{"formula": "Sc4IrCu2In intermetallic", "sg": "#166", "case": "neutral In vacancy, supercell size: 32 atoms", "xc": "DFT-r2SCAN", "mean outward shift of the defect site's first shell of neighbours [Å]": -0.014, "largest shift of a host atom [Å]": 0.172}
{"formula": "Ta2TiO6", "sg": "P42/mnm", "case": "neutral Ta vacancy, 36-atom cell", "xc": "DFT-r2SCAN", "mean outward shift of the defect site's first shell of neighbours [Å]": 0.213, "largest shift of a host atom [Å]": 0.285}